Calculated properties

* tetragonal ordered CdSe$_{0.8}$Te$_{0.2}$ in I$\bar{4}$, No. 82: r²SCAN m$_{e}$* 0.09 m_0
* Zn3STe2 in Imm2: r²SCAN m$_{e}$* 0.14 m_0
* tetragonal Sr$_{4}$Ag$_{4}$TeS$_{3}$Br$_{4}$ in I4mm, No. 107: PBEsol m$_{e}$* 0.22 m_0
* monoclinic AsSeCl in C2/m, No. 12, two-dimensional (2D) nanosheet, 1-layer slab: r2SCAN+D3(BJ) m$_{e}$* 0.55 m_0